Computed values

H-terminated Ge(111) (one H per top Ge) with 2.4 O per nm² adsorbed, simulation cell with a 1.25 nm² cross-section parallel to the surface
functional: r²SCAN+rVV10
remark: from a provisional projection
O–Ge ICOHP averaged over added O coordinated to 1 Ge and 1 H: -6.93 eV
ICOBI O–Ge bond order averaged over added O with 1 Ge and 1 H neighbors: 0.80
⟨ICOHP⟩_O–H for added O bonded to 1 Ge and 1 H: -9.13 eV
⟨ICOBI⟩_O–H bond order for added O with 1 Ge and 1 H neighbours: 0.81